Computed values

amorphous SiO₂ with a surface OH density of 4.1 nm⁻², reaction O-H* + SiH3Me → O-SiH2Me* + H2 (first ligand exchange), calculated in a cell of 1.45 square nanometers
functional: r2SCAN+rVV10
remark: one patch of a glass that a learned potential made
d_Si–O (newly formed bond, final state): 1.67 Å
d_H–O (newly formed bond, final state): 0.97 Å

hydroxylated monoclinic HfO2(-111), with 2.3 terminal OH, 2.3 bridging OH and 2.3 H2O per nm², reaction O-H* + SiMe3(NMe2) → O-SiMe3* + HNMe2 (first ligand exchange), calculated in a cell of 1.31 square nanometers
functional: r2SCAN+rVV10
d_Si–O (newly formed bond, final state): 1.67 Å

amorphous Al₂O₃ with 7.2 OH/nm², reaction O-H* + SiH3Cl → O-SiH2Cl* + H2, cell footprint 1.11 nm²
functional: r2SCAN+rVV10
remark: one patch of a glass that a learned potential made; other bonds change too; the slab has a lower form
r(Si–O) for the bond formed, product structure: 1.74 Å

Si(100)-(2×1) surface with every surface dimer terminated by one H per atom, etch step (*Si)2(*SiH)Si(OH) + H2O(g) → (*Si)2Si(OH)2 + *SiH2 (H2O breaking the Si-Si dimer bond), simulation cell with a 1.18 nm² cross-section parallel to the surface
functional: r2SCAN+rVV10
bond distance of the new Si–O bond in the final state: 1.65 Å
bond distance of the new Si–H bond in the final state: 1.48 Å